formula, space group, system, theory, result
Sn2Ni3Cu2, "C2/m, #12", external pressure of 9 GPa, PBEsol, volume 14.4 Å³ per atom
Ni3Ag2Cu2, C2/m, -, PET-OMat-S (machine-learned potential), formation energy 0.17 eV/atom
TlYSeTe, "P-6m2, #187", -, B3LYP, calculated Eg (direct) 3.018 eV
C8H6N2O2Se4, "P-1, #2", -, BEEF-vdW, formation energy -0.09 eV/atom